Compound; Space group; System; Method; Remark; Result; observed
(11-20)-oriented rhombohedral Si2CGe surface; R3m, #160; 3.4-Å-thick slab; DFT-PBE; -; specific surface energy 0.4 J m-2; -
fluorite-type barium chloride; -; -; DFT-HSE06; -; "theoretical largest energy gap near the Fermi level 6.751 eV; theoretical gap between the highest occupied and lowest unoccupied levels 6.751 eV"; -
MnP-type NiSi; Pnma; (001) surface, 8.4 Å film; DFT-r2SCAN; doubtful: it includes the strain energy of another functional's geometry; specific surface energy 2.1 J m-2; -
(110)-oriented β-silicon carbide surface; -; 7.7-Å-thick slab passivated with hydrogen; PBE0@PBE; -; theoretical band gap 3.7 eV; bulk SiC (β, sphalerite, F-43m): band gap = 2.3 eV (298 K)